Calculated properties

At the rev-vdW-DF2 level, CH3CH(CH3)O adsorbed on Al-terminated Al3Ti(110) (remark: this method missed its lab check) shows a formation energy (against CH4(g), H2O(g) and H2(g)) of 0.57 eV.